Formula, Symmetry, Case, Method, Remark, Result
RhSn₂, "Cmce, #64", "crystal structure from r²SCAN, cell edges b, c, a in order of increasing length", r2SCAN + SOC, -, "specific Sharvin conductance, (001) plane 0.409 ×10¹⁵ S/m²; specific Sharvin conductance, (100) plane 0.157 ×10¹⁵ S/m²; specific Sharvin conductance, (010) plane 0.405 ×10¹⁵ S/m²; specific Sharvin conductance, (110) plane 0.371 ×10¹⁵ S/m²; specific Sharvin conductance, (101) plane 0.373 ×10¹⁵ S/m²; specific Sharvin conductance, (011) plane 0.380 ×10¹⁵ S/m²"
gaseous NHiPr⁻, -, "singlet, anion of: isopropylaminyl radical", ωB97X-D3(BJ), -, lowest sum of Hirshfeld atomic charges over one CH₃ group -0.15 e; Hirshfeld charge of the most positive CH₃ group -0.13 e; Hirshfeld partial charge on the CH unit -0.13 e; Hirshfeld partial charge on the NH unit -0.59 e
amorphous La₂Si₂O₇ network, -, "reaction La-O + H2O → La-OH + H-O of one molecule with one La-O bond, at one 2.51 Å bond picked as typical, with the attacked La bonded to 7 O, and the leaving O to 1 Si and 2 La at angles of 97° and 136° to the bond, with the molecule beside it, before it reacts", r2SCAN+rVV10, a learned potential made the glass; other bonds change too, La–O distance for the scissile bond (attacked to departing atom) 4.08 angstrom; La–O_mol distance at the attacked La 2.40 angstrom; O(molecule)–H(transferred) distance 1.08 angstrom; O(leaving)–H(transferred) distance 1.34 angstrom
"aqueous cleavage of the Sn-O bond of Sn(OH)3-OZn(OH)(H2O)2 (a cluster model of an oxide of In, Ga, Zn or Sn, such as IGZO or ITO) by H2O2 (keeping its O-O bond)", -, "with 3 extra explicit water molecules and 1 M etchant, route where the new group first attaches to the metal", ωB97M-V/SMD//B3LYP-D4, "this method missed its lab check; another path, with a much lower barrier, may be taken instead; the metal has fewer neighbors than in many solids, so may react far more easily than its film; the metal may hold too few waters; ωB97M-V's barriers on metals are below measured ones; forms with a further bridge, which can be much lower, were left out", activation free energy at 25 °C (largest rise from the reactants or any earlier minimum) 61.7 kJ mol⁻¹; lg(k/s⁻¹) per bond from Eyring theory at 25 °C and c(etchant) = 1 mol/L 2.0
an isolated pair of neutral Be and Cr atoms, -, "lowest electronic state found, spin-unrestricted", scalar-relativistic r2SCAN, -, ⟨S^2⟩ at 0.07 Å separation 2.00; ⟨S^2⟩ at 0.1 Å separation 2.00; ⟨S^2⟩ at 0.125 Å separation 1.00; ⟨S^2⟩ at 0.15 Å separation 1.00; ⟨S^2⟩ at 0.2 Å separation 1.00; ⟨S^2⟩ at 0.25 Å separation 1.00
NH overlayer on Mo(111), -, supercell area of 1.2 nm², rev-vdW-DF2, -, "average formation energy per adsorbate at a coverage of 0.8 nm⁻², relative to gas-phase NH₃ and H₂ -0.94 eV; average formation energy per adsorbate at a coverage of 3.3 nm⁻², relative to gas-phase NH₃ and H₂ -1.05 eV; average formation energy per adsorbate at a coverage of 5.8 nm⁻², relative to gas-phase NH₃ and H₂ -0.94 eV; average formation energy per adsorbate at a coverage of 7.5 nm⁻², relative to gas-phase NH₃ and H₂ -0.88 eV"
gas-phase dissociation SeCl(NHMe) → SeCl + NHMe, -, -, PBE0-D3(BJ)//ωB97X-D3(BJ), not checked against measurements, BDE at 0 K 2.45 eV
"amorphous multicomponent oxide with In, Ga and Zn cations in a mole ratio of 1:3:6", -, "O atom (bonded to 1 Ga and 2 Zn at 1.83 to 1.94 Å), undefected host, quenched structure no. 1", r2SCAN with semicore states, "such values missed their lab check; a learned potential made the glass; the sign means little, as η is near 1", electric quadrupole coupling constant C_Q of the O-17 nucleus -4.54 MHz
zinc-blende InP, -, "interstitial hydrogen atom, 1E20 defects/cc, defect charge -1, free-carrier scattering off", r2SCAN + T-matrix and Boltzmann transport, "this method missed its lab check on dopants that give free carriers; the defect's scattering is probably a little low; rough, as an atom is too loosely held to be harmonic", average defect scattering rate of 0.5 THz phonons from the force-constant difference alone 2.5 ns⁻¹; average defect scattering rate of 1 THz phonons from the force-constant difference alone 100 ns⁻¹; average defect scattering rate of 1.5 THz phonons from the force-constant difference alone 24 ns⁻¹; average defect scattering rate of 2 THz phonons from the force-constant difference alone 48 ns⁻¹; average defect scattering rate of 3 THz phonons from the force-constant difference alone 30 ns⁻¹
"amorphous multicomponent oxide with In, Ga and Zn cations in a mole ratio of 4:2:3", -, "O atom (bonded to 2 In and 2 Zn; 3.63 Å from the defect) at an O vacancy (charge +2; the missing O was bonded to 2 In, 1 Ga and 1 Zn; nearest metals Zn at 2.0 Å, In at 2.3 Å, In at 2.4 Å, Ga at 2.5 Å and Ga at 2.7 Å)", HSE06 on r2SCAN geometries, "such values missed their lab check; a learned potential made the glass; the sign means little, as η is near 1", electric quadrupole coupling constant C_Q of the O-17 nucleus 3.11 MHz
Si, "Fd3̄m, #227", "Si PKA, PKA coordinated by 4 Si, 144-atom supercell, 0 K, recoil direction [1 0.31 -0.38], 56° from the direction to a bonded neighbor, impact parameter 0.2 Å with the Si atom 4.5 Å ahead", r2SCAN molecular dynamics, -, highest kinetic energy reached by any atom except the primary knock-on atom after a recoil of 6.91 eV 2.6 eV; highest kinetic energy reached by any atom except the primary knock-on atom after a recoil of 8.29 eV 2.5 eV; highest kinetic energy reached by any atom except the primary knock-on atom after a recoil of 9.95 eV 2.1 eV; highest kinetic energy reached by any atom except the primary knock-on atom after a recoil of 11.9 eV 2.2 eV; highest kinetic energy reached by any atom except the primary knock-on atom after a recoil of 14.3 eV 2.1 eV; highest kinetic energy reached by any atom except the primary knock-on atom after a recoil of 15.7 eV 3.0 eV
AlH adsorbed on Al/Co-terminated CoAl(110), -, -, RPBE//rev-vdW-DF2, the same calculation in rev-vdW-DF2 missed its lab check, E_f relative to Al(s) and H₂(g) -0.86 eV